Task: estimate the PET-OMAD-S (machine-learned potential) result for NbW$_{2}$C$_{2}$ [R-3m, rhombohedral].
Answer: lowest optical phonon frequency at Γ (imaginary shown as negative) 56.47 cm-1

Task: estimate the r2SCAN result for Tl$_{2}$WCl$_{6}$ [Fm-3m, cubic].
Answer: average volume per atom 26.4 A^3/atom

Q: What does HSE06+BSE give for KYS$_{2}$ [P-3m1, trigonal]?
A: The median energy of optical transitions is 6.006 eV.

Q: What does r²SCANh give for LiLa2NbO6 [P21/c] (+1.5% shear strain between [001] and [010])?
A: The calculated electronic band gap is 4.90 eV.

Q: What does PET-OMat-S (machine-learned potential) give for Ge$_{3}$As$_{4}$ [Fd-3m, cubic]?
A: The Hill shear modulus is 12.50 GPa, the Hill-averaged Young's modulus is 34.88 GPa, the elastic stiffness coefficient c$_{11}$ is 63.17 GPa, the elastic stiffness coefficient c$_{12}$ is 52.07 GPa, the elastic stiffness coefficient c$_{44}$ is 21.32 GPa and the Poisson's ratio (Hill) is 0.396.

Q: What does HSE06 give for AuB [P4/nmm, tetragonal]?
A: The calculated electronic band gap is 0.00 eV.

Task: estimate the WC result for Pt2SSe [P-4m2] (-3% uniaxial strain along [110]) (remark: doubtful: the gap is so narrow that the bands may be crossed or inverted).
Answer: calculated E$_{g}$ (direct) 0.143 eV

Task: estimate the r2SCAN result for Cd$_{4}$SrO$_{5}$ [I4/m, tetragonal].
Answer: average volume per atom 13.8 A^3/atom